Compound & Symmetry & Case & Functional & Result \\
\hline
Hf9Ta2NbO3 & P-3m1 & - & MS0 & electronic density of states near the Fermi level (within about 0.4 eV) 0.633 states/eV per atom \\
AlGaB4 & Fddd & - & DFT (PBEsol) & electronic density of states near the Fermi level (within about 0.4 eV) 0.139 states/eV per atom; configurational energy (Immm ordering taken as zero) 2.744 meV per atom \\
PuSi3 & P4/mmm & - & DFT (r2SCAN) & electronic density of states near the Fermi level (within about 0.4 eV) 0.672 states/eV per atom; max. atomic spin moment m_s 4.821 μ_B \\
Nb2Co3Zn2 & R-3m & no spin & hybrid DFT (HSE06) & electronic density of states near the Fermi level (within about 0.4 eV) 0.317 states/eV per atom \\